Calculated properties

Calculations on the reaction N2H4* → 2 NH2* on Ru(0001) precovered with 1.3 chd per nm² (1.59 nm² cell, chd: 1,3-cyclohexadiene) with rev-vdW-DF2 (remark: this method missed its lab check on clean surfaces' barriers; the search may have missed a lower arrangement of the layer; the clean surface's cell may differ in width) yield a difference in gas-referenced transition-state energy between the covered and clean surfaces (covered − clean) of 0.39 eV.